Calculated properties

Within DFT-PBEsol, ferroelectric Pca21-phase HfO2 with uncompensated V_O (1.56% of O sites) ((001) film at -2% biaxial strain, Hf32O63 cell, lowest unconstrained path found for polarization reversal in 32 formula units) (remark: not checked against measurements; a path that begins at a vacancy wasn't tried) is found to have a ferroelectric switching barrier of 31.6 meV per formula unit.

Within HSE06 on r2SCAN+rVV10 geometries, wurtzite Al0.67Sc0.33N with B on 8.33% of the cation sites ((0001) film at -3% biaxial strain, one quasi-random Al28Sc16B4N48 cell, uniform polarization reversal through the layered hexagonal structure) (remark: not checked against measurements) is found to have a ferroelectric switching barrier of 342.2 meV per formula unit.

cation-codoped polar orthorhombic ZrO2 containing La (6.25% of cation sites) and Nb (6.25% of cation sites) (fully relaxed, one Zr28La2Nb2O64 SQS, uniform switching through the tetragonal P4_2/nmc structure) was studied in DFT-r2SCAN (remark: not checked against measurements; probably an upper bound), where its ferroelectric switching barrier equals 21.7 meV per formula unit.

B-doped wurtzite Ga0.75Sc0.25N with B on 8.33% of cation sites (unstressed, one Ga32Sc12B4N48 SQS, uniform polarity inversion across the flat-layer hexagonal state) was studied in r2SCAN+rVV10 (remark: not checked against measurements), where its ferroelectric switching barrier equals 252.7 meV per formula unit and its energy offset of the reversed-polarization state from the starting state, without dopant migration equals 5.4 meV per formula unit.

Y,Ge-codoped polar orthorhombic (Pca2_1) ZrO2 with Y on 6.25% and Ge on 3.12% of the cation sites and compensating vacancies on 1.56% of the O sites (fully relaxed, one Zr29Y2GeO63 SQS, uniform switching through the tetragonal P4_2/nmc structure) was studied in DFT-PBEsol (remark: not checked against measurements), where its ferroelectric switching barrier equals 31.1 meV per formula unit, its energy offset of the reversed-polarization state from the starting state, without dopant migration equals 23.8 meV per formula unit and its spontaneous polarisation along c, taken as half the switched charge equals 45.4 μC/cm².

Within DFT-r2SCAN, polar orthorhombic (Pca21) Hf0.5Zr0.5O2 with Ce on 6.25% of the cation sites ((111) film at -2% biaxial strain, one quasi-random Hf15Zr15Ce2O64 cell, uniform polarization reversal with the polar and spacer layers swapping roles) (remark: not checked against measurements) is found to have a ferroelectric switching barrier of 32.6 meV per formula unit, an energy offset of the reversed-polarization state from the starting state, without dopant migration of -1.1 meV per formula unit and a spontaneous polarisation along c, taken as half the switched charge of 52.0 μC/cm².

HfO2:Si (Pca2₁, Si on 6.25% of cation sites) (zero stress, single Hf30Si2O64 SQS, lowest-energy unconstrained switching path found, 32 f.u. reversed) was studied in r2SCAN+rVV10 (remark: not checked against measurements; the path passes a structure below both polar states), where its ferroelectric switching barrier equals 11.9 meV per formula unit.

Within DFT-r2SCAN, polar Pca2₁ ZrO2 containing Ca on 3.12% of cation sites together with compensating O-site vacancies on 1.56% of O sites (uniform switching with polar-spacer interchange, (001) film, ε_biax = -2%, one quasirandom Zr31CaO63 cell) (remark: not checked against measurements) is found to have a ferroelectric switching barrier of 45.5 meV per formula unit, an energy offset of the reversed-polarization state from the starting state, without dopant migration of 23.4 meV per formula unit and a spontaneous polarisation along c, taken as half the switched charge of 53.7 μC/cm².